Computed values

Nb5Mo4Al [P4/mmm]
functional: r²SCAN
formation energy: -0.16 eV per atom

Pd5Ni [P4/mmm], (101) surface, 10.6 Å thick film
functional: MACE-MPA-0 (machine-learned potential)
surface energy γ: 1.69 J/m²